Computed values

PBEsol predicts that a neutral Sb vacancy in a sheet of BiSbSe2Te (20-atom cell, from the pure elements) has a formation energy of 2.51 eV.
PBEsol predicts that a neutral indium vacancy (V(In)) (site 1 of 6) in GaIn3N4 in P3m1 (relative to the pure elements, supercell of 48 atoms) has a formation energy of 6.35 eV.